Computed values

[r²SCAN] NbOI2-type TaOBrI monolayer, Br/I bridge-ordered, metals dimerized across Br, in a form with the metals paired across the other halogen, from a polar start, on its own relaxed lattice (remark: not checked against measurements; it has no polar well): ΔE relative to the polar phase = 20.92 meV per 8-atom cell
[r²SCAN] ML NbOI2 (NbOI2 structure), at +4% strain along the halogen-bridged axis with the other axis held, in a form with the cell's two metals shifted opposite ways, on the polar form's lattice (remark: not checked against measurements): ΔE relative to the polar phase = 4.78 meV per 8-atom cell
[r²SCAN] monolayer TiOF2 (NbOI2 type), in a form that is antipolar, with alternate rows of cells reversed, on the polar form's lattice (remark: not checked against measurements; the polar form is unstable): ΔE relative to the polar phase = -21.00 meV per 8-atom cell
[LDA] NbOI2-type NbOFCl monolayer, Cl/F bridge-ordered, metals dimerized across Cl, in a form with no polar shift, on the polar form's lattice (remark: not checked against measurements; it has no polar well): ΔE relative to the polar phase = 0.09 meV per 8-atom cell
[r2SCAN+rVV10] monolayer TaOF2 (NbOI2 type), in a form with no polar shift, on its own relaxed lattice (remark: not checked against measurements; it has no polar well): ΔE relative to the polar phase = 0.0 meV per 8-atom cell
[r²SCAN] monolayer NbOClBr in the NbOI2 structure, Cl on the upper side and Br on the lower side, in a form with the cell's two metals shifted opposite ways, on its own relaxed lattice (remark: not checked against measurements): ΔE relative to the polar phase = 4.52 meV per 8-atom cell